[HSE06] CaGeO3 [R-3]: calculated smallest direct gap = 6.15 eV